DFT results

Compound; Case; Method; Remark; Result
amorphous multicomponent oxide with In, Ga and Zn cations in a mole ratio of 1:1:4; "Zn atom (with a share of the trapped electrons; neighbours O at 2.04, 2.11, 2.29 and 2.44 Å; nearest metal Ga at 2.44 Å; 5.19 Å from the defect) at an O vacancy holding one H (charge -1; as H on metal; the missing O was bonded to 2 Ga and 1 Zn; nearest metals Ga at 1.8 Å, Zn at 1.9 Å, Ga at 2.7 Å, Ga at 3.1 Å and Ga at 3.4 Å)"; LAK on r2SCAN geometries; "such values missed their lab check; a learned potential made the glass; it may ionize in a larger cell; metals trap two of the electrons, and in HSE06 such forms are almost never as stable as charge +1; the sign means little, as η is near 1"; "⁶⁷Zn quadrupole coupling constant (C_Q) -17.4 MHz; quadrupolar asymmetry 0.85"
amorphous indium-zinc oxide (1:3 In:Zn); "Zn atom (bonded to 4 O; to 5 O without the defect; 2.07 Å from the defect) at an O vacancy (charge 0; the missing O was bonded to 1 In and 3 Zn; nearest metals Zn at 1.7 Å, In at 1.9 Å, Zn at 2.1 Å, Zn at 2.4 Å and Zn at 3.2 Å)"; HSE06 on r2SCAN geometries; "such values missed their lab check; a learned potential made the glass; it may ionize in a larger cell; the sign means little, as η is near 1"; ⁶⁷Zn quadrupole coupling constant (C_Q) 25.0 MHz
a-InGaZnO4 at a low density of 4.75 g/cm³; "Zn atom (bonded to 4 O; 3.15 Å from the defect) at interstitial H (charge -1; as H on metal; nearest metals In at 1.8 Å, Ga at 2.8 Å, In at 3.1 Å, In at 3.1 Å and Zn at 3.2 Å)"; r2SCAN; "such values missed their lab check; a learned potential made the glass; usually not the lowest form at this charge"; "⁶⁷Zn quadrupole coupling constant (C_Q) -17.9 MHz; quadrupolar asymmetry 0.60"
amorphous Ga-Zn oxide (Ga:Zn = 1:5); "Zn atom (neighbours O at 1.92, 1.95, 1.95 and 2.18 Å; nearest metal Zn at 2.84 Å; 3.42 Å from the defect) at an O vacancy (charge +2; the missing O was bonded to 4 Zn; nearest metals Zn at 2.3 Å, Zn at 2.7 Å, Zn at 2.8 Å, Zn at 3.4 Å and Zn at 3.7 Å)"; LAK on r2SCAN geometries; "such values missed their lab check; a learned potential made the glass"; "⁶⁷Zn quadrupole coupling constant (C_Q) 29.2 MHz; quadrupolar asymmetry 0.08"
amorphous multicomponent oxide with In, Ga and Zn cations in a mole ratio of 2:1:2; "Zn atom (neighbours O at 2.02, 2.03 and 2.06 Å; H at 1.63 Å; nearest metal Zn at 2.97 Å; 1.63 Å from the defect) at interstitial H (charge -1; as H on metal; nearest metals Zn at 1.6 Å, Ga at 1.8 Å, In at 3.0 Å, Zn at 3.5 Å and In at 3.5 Å)"; LAK on r2SCAN geometries; "such values missed their lab check; a learned potential made the glass; usually not the lowest form at this charge; includes a lasting rearrangement of the glass"; "⁶⁷Zn quadrupole coupling constant (C_Q) 15.3 MHz; quadrupolar asymmetry 0.61"
amorphous In-Zn oxide (In:Zn = 1:1); "Zn atom (bonded to 5 O; 2.68 Å from the defect) at interstitial H (charge -1; as a hydroxyl; nearest metals Zn at 2.5 Å, Zn at 2.6 Å, Zn at 2.7 Å, In at 2.8 Å and Zn at 3.0 Å)"; r2SCAN; "such values missed their lab check; a learned potential made the glass; it may ionize in a larger cell; metals trap two of the electrons, and in HSE06 such forms are almost never as stable as charge +1; includes a lasting rearrangement of the glass"; "⁶⁷Zn quadrupole coupling constant (C_Q) 23.8 MHz; quadrupolar asymmetry 0.16"
amorphous multicomponent oxide with In, Ga and Zn cations in a mole ratio of 2:1:1; "Zn atom (bonded to 4 O; 3.50 Å from the defect) at interstitial H (charge +1; as a hydroxyl; nearest metals In at 2.6 Å, In at 2.8 Å, Ga at 2.8 Å, In at 2.9 Å and Ga at 3.1 Å)"; HSE06 on r2SCAN geometries; "such values missed their lab check; a learned potential made the glass; the sign means little, as η is near 1"; ⁶⁷Zn quadrupole coupling constant (C_Q) -21.1 MHz
amorphous multicomponent oxide with In, Ga and Zn cations in a mole ratio of 1:3:2; Zn atom (bonded to 5 O at 1.94 to 2.41 Å), quenched structure 5, no defects; HSE06 on r2SCAN geometries; "such values missed their lab check; a learned potential made the glass"; ⁶⁷Zn quadrupole coupling constant (C_Q) 20.6 MHz
amorphous multicomponent oxide with In, Ga and Zn cations in a mole ratio of 1:2:1; "Zn atom (bonded to 4 O; to 5 O without the defect; 2.42 Å from the defect) at an O vacancy holding two H (charge 0; as two H on metals; the missing O was bonded to 1 In, 2 Ga and 1 Zn; nearest metals Ga at 1.8 Å, Ga at 2.1 Å, In at 2.1 Å, Zn at 2.6 Å and Zn at 3.6 Å)"; LAK on r2SCAN geometries; "such values missed their lab check; a learned potential made the glass"; ⁶⁷Zn quadrupole coupling constant (C_Q) 25.8 MHz
amorphous multicomponent oxide with In, Ga and Zn cations in a mole ratio of 1:3:6; "Zn atom (bonded to 4 O; 2.28 Å from the defect) at interstitial H (charge -1; as a hydroxyl; nearest metals Zn at 2.3 Å, Zn at 2.4 Å, Ga at 2.4 Å, Zn at 2.7 Å and Zn at 2.9 Å)"; LAK on r2SCAN geometries; "such values missed their lab check; a learned potential made the glass; metals trap two of the electrons, and in HSE06 such forms are almost never as stable as charge +1"; ⁶⁷Zn quadrupole coupling constant (C_Q) -21.3 MHz
amorphous multicomponent oxide with In, Ga and Zn cations in a mole ratio of 1:1:2; Zn atom (bonded to 5 O at 1.92 to 2.33 Å), quenched structure 4, no defects; LAK on r2SCAN geometries; "such values missed their lab check; a learned potential made the glass; the sign means little, as η is near 1"; ⁶⁷Zn quadrupole coupling constant (C_Q) 26.8 MHz
amorphous gallium-zinc oxide (1:1 Ga:Zn); Zn atom (bonded to 4 O at 1.93 to 1.98 Å), quenched structure 2, no defects; r2SCAN with semicore states; "such values missed their lab check; a learned potential made the glass"; ⁶⁷Zn quadrupole coupling constant (C_Q) -7.0 MHz
amorphous indium-zinc oxide (1:5 In:Zn); "Zn atom (bonded to 5 O; 2.81 Å from the defect) (the lower in coupling of 2 such) at interstitial H (charge +1; as a hydroxyl; nearest metals Zn at 2.4 Å, In at 2.8 Å, Zn at 2.8 Å, Zn at 2.8 Å and In at 2.9 Å)"; HSE06 on r2SCAN geometries; "such values missed their lab check; a learned potential made the glass; includes a lasting rearrangement of the glass"; ⁶⁷Zn quadrupole coupling constant (C_Q) 7.5 MHz